Calculated properties

Crystal & Space group & Method & Result \\
\hline
Sc4BiSbTe2 & P2/m & r2SCAN+rVV10 & unscreened free-electron (Drude) plasma energy 4.02 eV; minimum principal-axis bare plasma energy ħω_p,min 3.92 eV; lowest-energy plasmon 16.05 eV; absorptance averaged over the solar spectrum in the opaque limit 60 %; VLT (10 nm film) 41 %; width of the energy range where the principal components of Re ε differ in sign 0.00 eV \\
YRh6In5 & Cmmm & r2SCAN & unscreened free-electron (Drude) plasma energy 3.61 eV; minimum principal-axis bare plasma energy ħω_p,min 3.43 eV; lowest-energy plasmon 12.81 eV; absorptance averaged over the solar spectrum in the opaque limit 48 %; VLT (10 nm film) 26 %; width of the energy range where the principal components of Re ε differ in sign 0.00 eV \\
Ni3Rh4 & Immm & r2SCAN & unscreened free-electron (Drude) plasma energy 5.48 eV; minimum principal-axis bare plasma energy ħω_p,min 4.58 eV; lowest-energy plasmon 23.67 eV; −ε′/ε″ (633 nm) 0.64; absorptance averaged over the solar spectrum in the opaque limit 24 %; VLT (10 nm film) 13 % \\
Ti3NbMn & C2/m & r2SCAN & unscreened free-electron (Drude) plasma energy 3.13 eV; minimum principal-axis bare plasma energy ħω_p,min 2.17 eV; lowest-energy plasmon 9.91 eV; absorptance averaged over the solar spectrum in the opaque limit 38 %; VLT (10 nm film) 15 %; width of the energy range where the principal components of Re ε differ in sign 0.00 eV \\
La2Ir2Si & C2/c & r2SCAN & unscreened free-electron (Drude) plasma energy 2.55 eV; minimum principal-axis bare plasma energy ħω_p,min 2.20 eV; lowest-energy plasmon 13.03 eV; absorptance averaged over the solar spectrum in the opaque limit 47 %; VLT (10 nm film) 26 %; width of the energy range where the principal components of Re ε differ in sign 0.00 eV \\
LiAgF5 & I-4 & r2SCAN & unscreened free-electron (Drude) plasma energy 3.08 eV; minimum principal-axis bare plasma energy ħω_p,min 0.06 eV; lowest-energy plasmon 4.19 eV; interband absorption edge 14.76 eV; transparency bandwidth above the plasmon resonance 10.56 eV; absorptance averaged over the solar spectrum in the opaque limit 60 % \\
LaRhAl5 & P4/mmm & r2SCAN & unscreened free-electron (Drude) plasma energy 4.79 eV; minimum principal-axis bare plasma energy ħω_p,min 3.34 eV; lowest-energy plasmon 15.02 eV; −ε′/ε″ (633 nm) 0.01; absorptance averaged over the solar spectrum in the opaque limit 43 %; VLT (10 nm film) 25 % \\
Mg5Rh2Pd & Pbam & r2SCAN & unscreened free-electron (Drude) plasma energy 4.12 eV; minimum principal-axis bare plasma energy ħω_p,min 3.66 eV; lowest-energy plasmon 13.31 eV; −ε′/ε″ (633 nm) 0.06; absorptance averaged over the solar spectrum in the opaque limit 38 %; VLT (10 nm film) 27 % \\